## ZnInGeAs3 (space group Cm, #8)
r²SCAN results
shear modulus: 36 GPa
Young's modulus: 92 GPa

## Pt5B2 (space group C2/c, #15)
r²SCAN results
width of the hyperbolic range of photon energy: 0.00 eV
chroma C*: 7
lightness L*: 79
redness a*: 1
yellowness b*: 7
least plasma energy over polarisations: 3.31 eV

## BaPd3Au2 (space group P6/mmm, #191), (30-31) slab
r²SCAN results
work function: 3.84 eV

## Cs2V5O13 (space group I4mm)
r2SCAN with the gap of HSE06, with independent particles results
film's extinction coefficient k at 248 nm: 0.27
film's refractive index n at 248 nm: 2.48

## CrTi2O5 (space group P-1, #2)
r2SCAN+U results
remark: without scattering by spins
lattice thermal conductivity along a at 600 K by the Boltzmann equation in r2SCAN+U: 7.01 W/(m K)
lattice thermal conductivity along b at 600 K by the Boltzmann equation in r2SCAN+U: 6.58 W/(m K)
lattice thermal conductivity along c at 600 K by the Boltzmann equation in r2SCAN+U: 6.76 W/(m K)
lattice thermal conductivity in its best direction at 600 K by the Boltzmann equation in r2SCAN+U: 7.34 W/(m K)
mean lattice thermal conductivity with one isotope of each element at 600 K by the Boltzmann equation in r2SCAN+U: 6.72 W/(m K)

## Sr5Mo2N7 (space group P-1)
r²SCAN results
electronic permittivity: 5.32
lowest optical vibration at Γ: 73 cm⁻¹
highest vibration at Γ, with the longitudinal shift: 870 cm⁻¹
lowest polar vibration: 73 cm⁻¹
static birefringence: 0.788

## GaSi2As (space group I-42d, #122)
r2SCAN+rVV10 results
bulk modulus: 79 GPa

## zinc-blende CoO (space group F-43m)
r²SCAN results
bulk modulus: 147 GPa
observed: CoO (rock salt, Fm-3m): bulk modulus = 177.68 GPa (single crystal, 303 K, isothermal, Hill average, ultrasonic pulse)